Simulation summary

SrLaCrTcO6 (P21)
functional: r2SCAN+U with spin-orbit coupling
canting angle: 0.83 °
weak moment per magnetic atom: 0.041 μB

BiMnO(BO3) (Pnma, no. 62)
functional: r2SCAN+U with spin-orbit coupling
canting angle: 0.00 °
weak moment per magnetic atom: 0.000 μB